Computed values

## Ca2Mg2CuP3 [P63/mmc]
DFT-r2SCAN results
EFG tensor eigenvalue Vzz for Ca: -0.32 ×10²¹ V/m²
asymmetry parameter η of the Ca EFG tensor: 0.00
size of the Ca NMR quadrupolar coupling CQ: 0.314 MHz
highest nuclear quadrupole resonance frequency of calcium: 0.067 MHz
EFG tensor eigenvalue Vzz for Mg: 0.60 ×10²¹ V/m²
asymmetry parameter η of the Mg EFG tensor: 0.00